First-principles data

- gaseous FeF(CO), name: carbonylfluoroiron: binary-encounter-Bethe (BEB) theory on Hartree-Fock orbitals with an ωB97M-V threshold (remark: not checked against measurements; its ionization threshold is unsure; Hartree-Fock's electronic state may differ from DFT's) peak total electron-impact ionisation cross-section 6.45 Å², peak position of the electron-impact ionization cross section 108 eV